First-principles data

GaZr4Se8 [R-3m]
functional: r²SCAN+rVV10
mean atoms-in-molecules (AIM) basin volume for Ga: 17.5 Å3
mean atoms-in-molecules (AIM) basin volume for Zr: 13.6 Å3
mean atoms-in-molecules (AIM) basin volume for Se: 32.6 Å3